Calculated properties

Ru(0001), with a full layer of H in fcc hollows, surface Ru atom (bonded to 2 H and 9 Ru; level with the adsorbate-free surface's top heavy atom; one of 3 alike) beside reacted ZrCp(NMe2)3 (turned into C11H24N3Zr (with H from the slab, with no bond to the surface)), coverage 0.99 per nm² by r2SCAN on r2SCAN+rVV10 geometries (remark: other products may be lower) => ground-state partial charge on Ru from Bader analysis 0.08 e, atoms-in-molecules (AIM) charge on Ru with the core vacancy present and its charge counted -0.22 e
bare RuAl(110), surface Ru atom (bonded to 6 Al and 4 Ru, and to F of the adsorbate; level with the adsorbate-free surface's top heavy atom; one of 2 alike) beside reacted MoF6 (split into F5Mo (on Al and Ru) and F (on Al and Ru)), coverage 1.00 per nm² by r2SCAN on r2SCAN+rVV10 geometries (remark: other products may be lower) => ground-state partial charge on Ru from Bader analysis -1.57 e, atoms-in-molecules (AIM) charge on Ru with the core vacancy present and its charge counted -1.44 e
interstitial Ru in amorphous La2Si2O7, charge state 0, averaged over the lowest-energy site in each cell by DFT-r2SCAN (remark: a learned potential made the glass) => QTAIM charge of Ru 0.20 e, spin moment of the whole cell (N↑ − N↓) 1 Bohr magnetons
individual Ru atom on a free-standing 1H-MoSe2 membrane with a defect cut from its upper face by removing one Mo and three Se atoms bonded to it, adsorption site on approach from below by r2SCAN+rVV10 => QTAIM charge of Ru 0.02 e, Hirshfeld magnetic moment of Ru 0.37 Bohr magnetons, spin moment of the whole cell (N↑ − N↓) 2 Bohr magnetons, distance of closest approach between Ru and Se atoms 2.39 Å, distance of closest approach between Ru and Mo atoms 2.85 Å
interstitial Ru in amorphous Si4O5N2, charge state +2, averaged over the lowest-energy site in each cell by DFT-r2SCAN (remark: a learned potential made the glass) => QTAIM charge of Ru 0.98 e, spin moment of the whole cell (N↑ − N↓) 3 Bohr magnetons